Simulation summary

| compound | symmetry | functional | D(E) averaged from about 0.2 eV below to about 0.2 eV above EF [states/eV per atom] |
|---|---|---|---|
| ZrSi3Ge4 | Pmm2 | DFT-PBE | 0.177 |